r²SCAN run on Mg₂Sc (space group P4/nmm) (remark: the magnetic order is undecided) finished: net magnetization = 0.14 μB/atom
r2SCAN+U run on MgO₂₈STi₇V₇ (space group P1) (remark: the magnetic order is undecided) finished: net magnetization = 0.34 μB/atom
r2SCAN+rVV10 run on AgAlCs₂F₆ (space group Fm3̄m) finished: net magnetization = 0.00 μB/atom
r²SCAN run on Pt₈V (space group I4/mmm) finished: net magnetization = 0.00 μB/atom